First-principles data

Q: What does r²SCAN ΔSCF on r²SCAN+rVV10 geometries give for a surface O atom (bonded to Si, and to Hf of the adsorbate; 0.3 Å below the adsorbate-free surface's top heavy atom) beside the adsorbed product of the step O-Hf(C5H5)(NMe2)2* + MeOH → O-Hf(C5H5)(NMe2)(OMe)* + HNMe2 (earlier: HfCp(NMe2)3 binds at O-H and loses NMe2 as HNMe2) on silanol-terminated SiO2 (α-cristobalite, (101) face) with 4.9 single ≡Si–OH sites per nm² (coverage 0.61 per nm²) (remark: its lab check passed, but had no case like this; the product may have lower forms)?
A: The O 1s core-level binding energy (CLBE, from the surface's pre-adsorption vacuum level, aligned to one measured peak) is 536.55 eV, the O 1s CLS relative to the substrate component is -1.42 eV, the ΔBE_initial(O 1s) vs. substrate peak is -0.74 eV and the final-state contribution to the O 1s core-level shift relative to the substrate peak is -0.68 eV.

Task: estimate the LAK on r²SCAN geometries result for an In atom (bonded to 6 O; to 5 O without the defect; 3.96 Å from the defect) at an O vacancy holding one H (charge +1; as H on metal; the missing O was bonded to 1 In and 3 Zn; nearest metals Zn at 1.8 Å, In at 2.1 Å, Zn at 2.4 Å, Zn at 2.4 Å and In at 3.6 Å) in amorphous In-Ga-Zn-O (In:Ga:Zn = 5:1:6) (remark: such values missed their lab check, which had only other elements; a learned potential made the glass).
Answer: nuclear quadrupole interaction constant C_Q(¹¹⁵In) -182 MHz

Q: What does HSE06 on r²SCAN geometries give for an O atom (neighbours Ga at 1.91 Å (which has 4 O), In at 2.20 Å (4 O), In at 2.22 Å (6 O), In at 2.25 Å (5 O); 2.92 Å from the defect) at an O vacancy holding two H (charge 0; as two H on metals; the missing O was bonded to 3 Ga; nearest metals Ga at 1.6 Å, Ga at 2.1 Å, Ga at 2.8 Å, Ga at 2.9 Å and Zn at 3.3 Å) in a-InGaZnO4 obtained at a quenching rate of 3 K ps⁻¹ (remark: such values missed their lab check; a learned potential made the glass; includes a lasting rearrangement of the glass; the sign means little, as η is near 1)?
A: The ¹⁷O quadrupole coupling constant (C_Q) is 2.57 MHz and the ηQ is 0.99.

Q: What does r²SCAN+rVV10//rev-vdW-DF2 give for CO on Ru(10-11) (remark: the same calculation in rev-vdW-DF2 missed its lab check on binding energies)?
A: The Gibbs free energy change on adsorption (harmonic) at 200 °C and 10 Pa is -1.22 eV, the Gibbs free energy change on adsorption (harmonic) at 300 °C and 10 Pa is -0.98 eV and the Gibbs free energy change on adsorption (harmonic) at 400 °C and 10 Pa is -0.75 eV.

Task: estimate the r2SCAN result for the (211) surface of cubic Si in Fd-3m (18.9 Å slab, relaxed in the 1×1 cell, a cut that shares one atomic plane's atoms between the two sides, for the outermost Si atom) (remark: may depend on the slab's thickness; the slab may have begun to change phase, so it may depend on the thickness).
Answer: outward relaxation relative to the bulk-terminated position -0.38 Å, lateral displacement relative to the bulk-terminated position 1.11 Å, Bader charge 0.13 e and minimum Si-Si distance 2.383 Å

Task: estimate the LDA result for wurtzite AlN with Mg on 16.7% of the cation sites and Si on 16.7% of the cation sites ((0001) film at -3% biaxial strain, one quasi-random Al32Mg8Si8N48 cell) (remark: not checked against measurements).
Answer: lattice constant a 3.007 Å and unit-cell edge c 5.044 Å

Task: estimate the DD-PBE0 result for interstitial O in amorphous In-Ga-Zn oxide (In:Ga:Zn = 3:2:1) (at a site where it rests at charge 0 as a peroxide ion, with O bonded to In at 2.14 Å, In at 2.14 Å, and O bonded to Zn at 1.96 Å, In at 2.24 Å, Zn at 2.30 Å) (remark: a learned potential made the glass; not checked against measurements, and a related check on crystals missed; one site in one model).
Answer: (0/-2) level's depth below the conduction band minimum 1.43 eV and (0/-2) level relative to the valence band maximum 1.84 eV

Task: estimate the harmonic transition-state theory on r²SCAN+rVV10//rev-vdW-DF2 result for the reaction step ScBr3* + Al(N(CH3)2)2* → ScBr2* + Al(N(CH3)2)2Br* on Al3Sc(111) with both Al and Sc in the terminating layer (remark: the same calculation in rev-vdW-DF2 missed its lab check on barriers).
Answer: log10 of the forward reaction rate per site in s⁻¹ at unit coverages and 200 °C 3.6, log10 of the forward reaction rate per site in s⁻¹ at unit coverages and 300 °C 5.0 and log10 of the forward reaction rate per site in s⁻¹ at unit coverages and 400 °C 6.0